| Crystal | Symmetry | Method | Remark | Result | experimental value |
|---|---|---|---|---|---|
| Al3In2P4Sb | P1 | hybrid DFT (HSE06) | - | maximum zone-centre phonon frequency ω_max of the modelled cell 433.2 cm^-1; formation energy referenced to the I4̄ phases of In₅P₄Sb and Al₅P₄Sb 4.643 meV per atom | - |
| trigonal SrH₂SeS | P3m1 | PET-MAD-S 1.6+D3(BJ) (machine-learned potential) | - | maximum zone-centre phonon frequency ω_max of the modelled cell 2714 cm^-1; formation energy referenced to the P3̄m1 phases of SrH₂S₂ and SrH₂Se₂ 2.688 meV per atom | - |
| monoclinic Ba₄AsBrCl₄ | Cm | DFT (r2SCAN) | - | maximum zone-centre phonon frequency ω_max of the modelled cell 187.9 cm^-1; formation energy referenced to the Immm phases of Ba₄AsBr₅ and Ba₄AsCl₅ 2.824 meV per atom | - |
| rhombohedral iron(III) fluoride | R3̄c | DFT (PBEsol) | not the ground state | maximum zone-centre phonon frequency ω_max of the modelled cell 615.6 cm^-1; maximum local spin moment 4.091 μ_B | ordered moment 4.45 μB (rhombohedral, for Fe, neutron diffraction) |
| triclinic NaAlP₂Se₄S₂ | P1 | HSE06+D3 | - | maximum zone-centre phonon frequency ω_max of the modelled cell 553.0 cm^-1; formation energy referenced to the C2 phases of NaAlP₂Se₆ and NaAlP₂S₆ 5.910 meV per atom | - |
| Cs2AgGaF6 | Fm-3m | DFT (PBEsol) | - | maximum zone-centre phonon frequency ω_max of the modelled cell 495.7 cm^-1 | - |
| triclinic AuPSeS | P1 | r2SCAN+D3(BJ) | - | maximum zone-centre phonon frequency ω_max of the modelled cell 568.9 cm^-1; formation energy referenced to the Pm phases of AuPS₂ and AuPSe₂ 1.095 meV per atom | - |
| monoclinic InGaAl₂P₃As | Cm | DFT (r2SCAN) | - | maximum zone-centre phonon frequency ω_max of the modelled cell 419.5 cm^-1; formation energy referenced to the Fmm2 phases of In₂Al₂P₃As and Ga₂Al₂P₃As -0.630 meV per atom | - |
| B1 hafnium nitride | - | MACE-MPA-0 (machine-learned potential) | - | maximum zone-centre phonon frequency ω_max of the modelled cell 448.4 cm^-1 | - |
| triclinic CdHBr | P1 | DFT (PBEsol) | - | maximum zone-centre phonon frequency ω_max of the modelled cell 4216 cm^-1 | - |
| orthorhombic FeBr₄ | Cmmm | r2SCAN+rVV10 | doubtful: it relaxed to a cell whose proportions differ from the given one's by over 8% | maximum zone-centre phonon frequency ω_max of the modelled cell 229.4 cm^-1; maximum local spin moment 3.649 μ_B | - |
| orthorhombic Cr₂Sn₃Ge | Amm2 | DFT (r2SCAN) | - | maximum zone-centre phonon frequency ω_max of the modelled cell 262.1 cm^-1; formation energy referenced to the I4/mmm phases of CrSn₂ and CrGe₂ 45.35 meV per atom | - |
| tetragonal K₂OsO₂Br₄ | I4/mmm | DFT-LDA | - | maximum zone-centre phonon frequency ω_max of the modelled cell 943.4 cm^-1 | - |
| tetragonal BaCa₂SiO₅ | P4̄2m | r2SCAN+D4 | - | maximum zone-centre phonon frequency ω_max of the modelled cell 926.5 cm^-1 | - |
| monoclinic Bi₂Rh | C2/m | DFT (PBEsol) | - | maximum zone-centre phonon frequency ω_max of the modelled cell 132.7 cm^-1 | - |
| CdHg4Se2STe2 | Cm | DFT (r2SCAN) | - | maximum zone-centre phonon frequency ω_max of the modelled cell 241.3 cm^-1; formation energy referenced to the Cm phases of CdHg₄Se₃Te₂ and CdHg₄S₃Te₂ 2.467 meV per atom | - |
| tetragonal PtFe₂Pd | P4/mmm | PET-OMat-S (machine-learned potential) | - | maximum zone-centre phonon frequency ω_max of the modelled cell 245.7 cm^-1 | - |
| NaLiAu2F8 | C2/m | SevenNet-l3i5 (machine-learned potential) | - | maximum zone-centre phonon frequency ω_max of the modelled cell 557.0 cm^-1 | - |
| triclinic Hg₃As₂Br₂ | P1̄ | HSE06+D3 | - | maximum zone-centre phonon frequency ω_max of the modelled cell 250.6 cm^-1 | - |
| orthorhombic ZrRu₂In | Cmmm | MACE-MPA-0 (machine-learned potential) | - | maximum zone-centre phonon frequency ω_max of the modelled cell 214.0 cm^-1 | - |
| Sr2Ca4TeSeS4 | C2 | DFT (PBEsol) | - | maximum zone-centre phonon frequency ω_max of the modelled cell 244.9 cm^-1; formation energy referenced to the C2 phases of Sr₂Ca₄TeSe₅ and Sr₂Ca₄TeS₅ 3.608 meV per atom; reciprocal of the direction-averaged inverse hole effective mass 0.447 m_0 | - |
| tetragonal niobium arsenide | I4₁md | PET-OMat-S (machine-learned potential) | - | maximum zone-centre phonon frequency ω_max of the modelled cell 277.6 cm^-1 | - |
| monoclinic FrRbCuAgTe₂ | C2/m | hybrid DFT (HSE06) | - | maximum zone-centre phonon frequency ω_max of the modelled cell 149.5 cm^-1; formation energy referenced to the P3̄m1 phases of FrRbAg₂Te₂ and FrRbCu₂Te₂ 5.023 meV per atom | - |
| tetragonal MgCdS₂ | I4̄2d | hybrid DFT (HSE06) | - | maximum zone-centre phonon frequency ω_max of the modelled cell 345.8 cm^-1 | - |